Crystal; Symmetry; Case; Theory; Remark; Result
Mo5S6Se4; Cm; S_{i}^×, 30-atom cell, from the pure elements; DFT-LDA; doubtful: it includes the strain energy of another functional's geometry; defect formation energy 2.58 eV
(110)-oriented ZnInSn surface; F-43m; 9.3 Å film; r²SCAN; doubtful; density of states within about 0.2 eV of the Fermi level 0.450 states/eV per atom
Sc4InGeC2; P-6m2; -; DFT-LDA; -; density of states within about 0.2 eV of the Fermi level 0.458 states/eV per atom
(100)-oriented Zr3CoGe2 surface; Pnma; 5.3 Å film; HSE; -; density of states within about 0.2 eV of the Fermi level 0.583 states/eV per atom
Mg2Hg4S2Te3Se; P1; -; GGA-PBEsol; -; energy of formation -0.45 eV/atom
Ta3Ru; Fm-3m; Ag_{Ru}, 1 in 8; r²SCAN; doubtful; substitution energy 2.64 eV
Co4Pd5Ni4; I4/m; -; PET-OMat-S (machine-learned potential); -; volume 12.7 Å³/atom
(110)-oriented Hf5Zn3 surface; P4/mmm; 4.5 Å film; GGA-PBEsol; -; density of states within about 0.2 eV of the Fermi level 1.360 states/eV per atom
MgAg3Ga3; R-3m; -; GGA-PBEsol; -; density of states within about 0.4 eV of the Fermi level 0.314 states/eV per atom
Ti6Cu5Al; P4mm; neutral Al-on-Ti antisite (site 5 of 6), 48-atom cell, from the pure elements; PET-MAD-S 1.6 (machine-learned potential); -; defect formation energy -0.03 eV
Sc2Bi3SbTe9; Cm; Zr_{Bi} (site 1 of 3), 11.1% Zr; mBEEF; -; "theoretical widest gap near the Fermi level 0.622 eV; theoretical gap between filled and empty levels 0.415 eV"
CoAl5; P-3m1; -; PBEsol+DMFT; -; "largest lasting moment of a d shell in the paramagnet 0.361 μB; largest instantaneous moment of a d shell 1.424 μB; mass enhancement of the quasiparticles 1.355"
YScAuAg; -; (110) thin film, about 10 Å thick, with Cu for the outermost Ag; r²SCAN; -; theoretical band gap 0.00 eV
Bi2Se2Te; -; S_{Se} (3-fold site) in a sheet, 7.14% S; sX-LDA; -; "theoretical widest gap near the Fermi level 1.203 eV; theoretical gap between filled and empty levels 1.203 eV"
UAs; Pm-3m; V_{As}^×, 32-atom cell, As-rich; GGA-PBEsol; -; defect formation energy 2.98 eV
(0001)-oriented Fr2ThI6 surface; P-3m1; 13.7 Å film; HSE; -; theoretical smallest direct gap 4.231 eV
(010)-oriented Al3BNP3 surface; Cm; 3.5 Å film; GGA-PBEsol; -; ionization energy 5.79 eV
Sr2FeTaO6; -; (010) thin film, about 11 Å thick; HISS; not the ground state; theoretical band gap 3.65 eV
MgY2Rh4P3; C222; Hf substituting for Y, 1 in 6; rev-vdW-DF2; -; density of states within about 0.4 eV of the Fermi level 0.452 states/eV per atom
Sn2Ge2STe3; Cm; -; GGA-PBEsol; -; theoretical band gap 0.22 eV
NaLiPo; P4/nmm; Cd_{Li}, 1 in 8; r²SCAN; -; "lattice constant a 4.669 Å; lattice constant c 7.692 Å; mean distance from the doped site to its 4 nearest neighbours 3.068 Å; change in volume per atom 3.208 %"
CaMo2Ge2C; P4/mmm; -; r²SCAN; -; "lattice constant a 4.194 Å; lattice constant c 5.661 Å"
(11-20)-oriented InGa3BP5 surface; R3m; 3.8 Å film; r²SCAN; -; ionization energy 5.60 eV
Ta3Nb4C7; R-3m; P_{C} (site 2 of 4), 4.76% P; r²SCAN; -; "lattice constant a 3.187 Å; lattice constant c 54.64 Å; mean distance from the doped site to its 6 nearest neighbours 2.459 Å; change in volume per atom 2.263 %"